Simulation summary

Task: estimate the LDA result for the (110) surface of InSb [P4_2/mnm, tetragonal] (slab thickness = 8.4 Å) (remark: doubtful: it includes the strain energy of another functional's geometry).
Answer: specific surface energy 0.90 J/m²

Q: What does HISS give for the (010) surface of Pd4Au3Sn2 [C2/m, monoclinic] (slab thickness = 4.1 Å) (remark: doubtful: it includes the strain energy of another functional's geometry)?
A: The specific surface energy is 1.14 J/m².

Task: estimate the LDA result for the (010) surface of ordered Cd0.8Zn0.2Se0.2Te0.8 [Cm, monoclinic] (slab thickness = 4.5 Å) (remark: doubtful: it includes the strain energy of another functional's geometry).
Answer: specific surface energy 0.38 J/m²

Task: estimate the r2SCAN result for the (11-20) surface of MnRh3Ga2 [P-3m1, trigonal] (slab thickness = 6.3 Å) (remark: doubtful: it includes the strain energy of another functional's geometry).
Answer: specific surface energy 1.82 J/m²

Task: estimate the PET-OMat-S (machine-learned potential) result for the (010) surface of Zr3Pt3ZnAl2 [Amm2, orthorhombic] (slab thickness = 12.2 Å).
Answer: specific surface energy 1.86 J/m²

Q: What does PBEsol give for the (110) surface of HgZn2S3 [P21] (7.6 Å film)?
A: The specific surface energy is 0.35 J/m².

Task: estimate the r²SCAN+rVV10 result for the (110) surface of PbClBr [Pnma, orthorhombic] (slab thickness = 7.8 Å).
Answer: specific surface energy 0.33 J/m²

Q: What does vdW-DF3-opt1 give for the (11-20) surface of NbMoRuC [P-6m2, hexagonal] (slab thickness = 6.0 Å) (remark: doubtful: it includes the strain energy of another functional's geometry)?
A: The specific surface energy is 2.93 J/m².

Task: estimate the HSE06 result for the (001) surface of Mg4In4Sn [I4/mmm, tetragonal] (slab thickness = 6.6 Å) (remark: doubtful: it includes the strain energy of another functional's geometry).
Answer: specific surface energy 0.60 J/m²

Task: estimate the HSEsol result for the (100) surface of CaNiPN [P4/nmm, tetragonal] (slab thickness = 9.0 Å) (remark: doubtful: it includes the strain energy of another functional's geometry).
Answer: specific surface energy 1.41 J/m²

Task: estimate the MACE-MPA-0 (machine-learned potential) result for the (010) surface of Sc5Bi [Cmmm] (20.9 Å film).
Answer: specific surface energy 1.41 J/m²

Q: What does LDA give for the (110) surface of BaTa2O6 [C2/m, monoclinic] (slab thickness = 14.3 Å) (remark: doubtful: it includes the strain energy of another functional's geometry)?
A: The specific surface energy is 0.84 J/m².

Q: What does LDA give for the (110) surface of NaCl-type CeO (slab thickness = 12.2 Å) (remark: doubtful: it includes the strain energy of another functional's geometry)?
A: The specific surface energy is 1.94 J/m².

Task: estimate the r2SCAN result for the (001) surface of PtCu [I41/amd] (20.9 Å film).
Answer: specific surface energy 1.98 J/m²

Q: What does r2SCAN give for the (110) surface of CoPtZn2 [Fm-3m, cubic] (slab thickness = 10.4 Å)?
A: The specific surface energy is 1.05 J/m².

Q: What does r2SCAN give for the (110) surface of AuO [I4_1/a, tetragonal] (slab thickness = 7.2 Å)?
A: The specific surface energy is 1.00 J/m².

Q: What does PBEsol give for the (110) surface of WCo2Al [P4/mmm] (7.6 Å film)?
A: The specific surface energy is 3.07 J/m².

Q: What does BLYP give for the (110) surface of ScZrZn2 [P4/mmm] (6.9 Å film)?
A: The specific surface energy is 1.25 J/m².

Q: What does BLYP give for the (110) surface of Mg4La5Al [P4/mmm, tetragonal] (slab thickness = 10.9 Å) (remark: doubtful: it includes the strain energy of another functional's geometry)?
A: The specific surface energy is 0.66 J/m².

Task: estimate the r²SCAN+SOC result for the (100) surface of Pd2Au6Al [C2/m] (21.1 Å film) (remark: doubtful: it includes the strain energy of another functional's geometry).
Answer: specific surface energy 1.07 J/m²

Task: estimate the PBEsol result for the (010) surface of ordered CuTe0.5Se1.5 [Cc, monoclinic] (slab thickness = 5.7 Å).
Answer: specific surface energy 0.19 J/m²

Q: What does r2SCAN give for the (100) surface of V4W5 [I4/mmm] (9.2 Å film)?
A: The specific surface energy is 3.40 J/m².

Task: estimate the LDA result for the (110) surface of MgSc4Al5 [P4/mmm] (8.9 Å film) (remark: doubtful: it includes the strain energy of another functional's geometry).
Answer: specific surface energy 1.34 J/m²

Q: What does PET-OMat-S (machine-learned potential) give for the (10-10) surface of Fe2Si [P-62m, hexagonal] (slab thickness = 22.2 Å)?
A: The specific surface energy is 2.18 J/m².